{"formula": "alpha-cristobalite SiO2 (101) surface carrying 4.9 × 10¹⁴ single silanols/cm²", "case": "band of the antisymmetric C-H stretch of CH3 bonded to O (2 modes per cell) at the reacting site after the step O-H* + Hf(MeCp)2Me(OMe) → O-Hf(MeCp)2(OMe)* + CH4, 1.6 nm² supercell", "xc": "DFT-PBEsol", "remark": "not checked against measurements; the product may have lower forms; rough, from few k-points", "total in-plane IR intensity per cell (both components added) [km/mol]": 38}
{"formula": "otherwise H-covered Ge(001)-2×1", "case": "band of the rock of SiH3 bonded to Ge (4 modes per cell) at the reacting site after the step Si2H6(g) → SiH3* + SiH3* (at the two atoms of one dimer (bare Ge and bare Ge)), 2.6 nm² cell", "xc": "r2SCAN+rVV10", "remark": "not checked against measurements; this method's intensities are noisy on Si and Ge, and weak ones by twofold or more; the product may have lower forms", "IR intensity per cell with the field normal to the surface [km/mol]": 1.0}
{"formula": "β-Si3N4(0001) with 6.0 NH2 and 6.0 NH per nm²", "case": "band of the wag of NH2 bonded to Hf and Si (mixed with the twist of NH2 bonded to Hf and Si; the higher in wavenumber of 2 such; one mode per cell) at the reacting site after the step N-HfCl3* + NH3 → N-HfCl2(NH2)* + HCl (earlier: HfCl4 binds at N-H and loses Cl as HCl), 1.5 nm² cell", "xc": "DFT-PBEsol", "remark": "not checked against measurements; the product may have lower forms; rough, from few k-points", "total in-plane IR intensity per cell (both components added) [km/mol]": 310}
{"formula": "silicon (100)-(2×1) surface with one OH group and one hydrogen atom per dimer and the groups lined up on one side of the row", "case": "band of the bend of SiH bonded to three Si (2 modes per cell) at the reacting site after the step O-H* + HfCl4 → O-HfCl3* + HCl, 1.2 nm² supercell", "xc": "r2SCAN+rVV10", "remark": "not checked against measurements; this method's intensities are noisy on Si and Ge, and weak ones by twofold or more; the product may have lower forms", "IR intensity per cell with the field normal to the surface [km/mol]": 0.4}